DFT results

With r2SCAN, we obtain for the (100) monoclinic Sr$_{4}$CuCoN$_{4}$ surface (C2/m) (d$_{slab}$ = 12.4 Å) an ionization potential of 1.90 eV.
Calculations on the (010) monoclinic Rb$_{2}$Cs$_{2}$Se$_{3}$S$_{3}$ surface (Cm) (d$_{slab}$ = 11.9 Å) with LDA yield an ionization potential of 4.45 eV.
With r2SCAN, we obtain for the (110) orthorhombic InAl$_{2}$N$_{3}$ surface (Cmc2$_{1}$) (d$_{slab}$ = 14.7 Å) an ionization potential of 5.53 eV.
Calculations on a sheet of trigonal Ge$_{2}$Al$_{2}$Se$_{5}$ (P$\bar{3}$m1) (layer count 1) with LDA yield an ionization potential of 5.60 eV.
Calculations on the (010) orthorhombic GeSiO$_{4}$ surface (Cmmm) (d$_{slab}$ = 6.1 Å) with PBE yield an ionization potential of 8.14 eV.
Calculations on a sheet of SnPtS$_{4}$ with TPSS yield an ionization potential of 6.15 eV.
Calculations on the (100) tetragonal CaLaAlO$_{4}$ surface (I4mm) (d$_{slab}$ = 5.6 Å) with HSE06@PBE yield an ionization potential of 5.04 eV.
With rev-vdW-DF2, we obtain for a sheet of orthorhombic WSSe (Imm2) (layer count 1) an ionization potential of 5.37 eV.